Simulation summary

Compound & System & Method & Remark & Result \\
\hline
amorphous InGaZnO4 & In atom (bonded to 6 O; 2.89 Å from the defect) at interstitial H (charge +1; as a hydroxyl; nearest metals Zn at 2.4 Å, In at 2.7 Å, In at 2.9 Å, Zn at 2.9 Å and In at 2.9 Å) & HSE06 on r2SCAN geometries & such values missed their lab check, which had only other elements; a learned potential made the glass; includes a lasting rearrangement of the glass & QCC C_Q for In-115 200 MHz \\
amorphous 1:2:1 indium-gallium-zinc oxide & In atom (bonded to 5 O at 2.01 to 2.23 Å), defect-free, melt-quenched sample 4 & HSE06 on r2SCAN geometries & such values missed their lab check, which had only other elements; a learned potential made the glass & QCC C_Q for In-115 -281 MHz \\
amorphous In-Ga oxide (In:Ga = 3:1) & In atom (bonded to 6 O; 3.24 Å from the defect) at interstitial H (charge +1; as a hydroxyl; nearest metals In at 2.5 Å, In at 2.7 Å, In at 2.7 Å, Ga at 2.8 Å and Ga at 2.9 Å) & HSE06 on r2SCAN geometries & such values missed their lab check, which had only other elements; a learned potential made the glass; includes a lasting rearrangement of the glass & QCC C_Q for In-115 213 MHz \\
amorphous 10:1:1 indium-gallium-zinc oxide & In atom (bonded to 7 O at 2.09 to 2.58 Å), defect-free, melt-quenched sample 3 & r2SCAN with semicore states & such values missed their lab check, which had only other elements; a learned potential made the glass & QCC C_Q for In-115 -236 MHz \\
amorphous 5:1:3 indium-gallium-zinc oxide & In atom (with a share of the trapped electrons; neighbours O at 2.18, 2.19, 2.28, 2.31 and 2.52 Å; nearest metal In at 2.91 Å; 1.89 Å from the defect) at an O vacancy holding one H (charge -1; as H on metal; the missing O was bonded to 2 In, 1 Ga and 1 Zn; nearest metals In at 1.8 Å, In at 1.9 Å, In at 2.7 Å, In at 3.3 Å and Ga at 3.6 Å) & r2SCAN meta-GGA & such values missed their lab check, which had only other elements; a learned potential made the glass; it may ionize in a larger cell; metals trap two of the electrons, and in HSE06 such forms are almost never as stable as charge +1; the sign means little, as η is near 1 & QCC C_Q for In-115 -232 MHz; electric field gradient asymmetry parameter 0.95 \\
amorphous In-Ga-Zn oxide (In:Ga:Zn = 4:2:3) & In atom (bonded to 6 O; 3.70 Å from the defect) at an O vacancy holding one H (charge -1; as H on metal; the missing O was bonded to 2 In and 1 Ga; nearest metals Ga at 1.7 Å, In at 2.1 Å, Zn at 2.7 Å, In at 3.4 Å and Zn at 3.5 Å) & HSE06 on r2SCAN geometries & such values missed their lab check, which had only other elements; a learned potential made the glass; it may ionize in a larger cell; metals trap two of the electrons, and in HSE06 such forms are almost never as stable as charge +1; includes a lasting rearrangement of the glass & QCC C_Q for In-115 -168 MHz \\
amorphous 2:1:3 indium-gallium-zinc oxide & In atom (with a share of the trapped electrons; neighbours O at 2.11, 2.13 and 2.17 Å; nearest metal Zn at 2.63 Å; 1.23 Å from the defect) at an O vacancy (charge 0; the missing O was bonded to 1 In and 2 Zn; nearest metals In at 1.2 Å, Zn at 2.3 Å, Zn at 2.4 Å, In at 3.0 Å and Zn at 3.1 Å) & r2SCAN meta-GGA & such values missed their lab check, which had only other elements; a learned potential made the glass; includes a lasting rearrangement of the glass; the sign means little, as η is near 1 & QCC C_Q for In-115 -173 MHz; electric field gradient asymmetry parameter 0.96 \\
amorphous In-Ga mixed oxide with a molar In-to-Ga ratio of 1:1 & In atom (bonded to 6 O; 3.45 Å from the defect) at an O vacancy holding two H (charge 0; as two H on metals; the missing O was bonded to 1 In and 2 Ga; nearest metals Ga at 1.8 Å, In at 2.1 Å, Ga at 2.9 Å, Ga at 3.0 Å and Ga at 3.3 Å) & r2SCAN meta-GGA & such values missed their lab check, which had only other elements; a learned potential made the glass; includes a lasting rearrangement of the glass & QCC C_Q for In-115 -257 MHz; electric field gradient asymmetry parameter 0.38 \\
amorphous In-Ga-Zn oxide (In:Ga:Zn = 3:1:2) & In atom (bonded to 5 O at 2.05 to 2.45 Å), defect-free, quenched sample 7 & HSE06 on r2SCAN geometries & such values missed their lab check, which had only other elements; a learned potential made the glass & QCC C_Q for In-115 -340 MHz \\
amorphous 5:1:6 indium-gallium-zinc oxide & In atom (bonded to 5 O and 1 H; to 6 O without the defect; 1.85 Å from the defect) at an O vacancy holding two H (charge 0; as two H on metals; the missing O was bonded to 1 In and 3 Zn; nearest metals Zn at 1.9 Å, Zn at 1.9 Å, In at 2.1 Å, Zn at 2.2 Å and In at 3.6 Å) & r2SCAN meta-GGA & such values missed their lab check, which had only other elements; a learned potential made the glass & QCC C_Q for In-115 108 MHz; electric field gradient asymmetry parameter 0.80 \\
amorphous 3:2:1 indium-gallium-zinc oxide & In atom (neighbours O at 2.01, 2.05, 2.10, 2.15, 2.40 and 2.63 Å; nearest metal Ga at 2.94 Å; 3.39 Å from the defect) at interstitial H (charge +1; as a hydroxyl; nearest metals Zn at 2.4 Å, Ga at 2.5 Å, In at 2.6 Å, In at 2.9 Å and Ga at 3.0 Å) & HSE06 on r2SCAN geometries & such values missed their lab check, which had only other elements; a learned potential made the glass & QCC C_Q for In-115 -311 MHz; electric field gradient asymmetry parameter 0.34 \\
amorphous In-Ga oxide (In:Ga = 1:5) & In atom (bonded to 5 O and 1 H; to 6 O without the defect; 2.08 Å from the defect) at an O vacancy holding one H (charge -1; as H on metal; the missing O was bonded to 1 In and 3 Ga; nearest metals Ga at 1.5 Å, Ga at 2.1 Å, Ga at 2.1 Å, In at 2.3 Å and In at 3.5 Å) & LAK on r2SCAN geometries & such values missed their lab check, which had only other elements; a learned potential made the glass; metals trap two of the electrons, and in HSE06 such forms are almost never as stable as charge +1 & QCC C_Q for In-115 197 MHz \\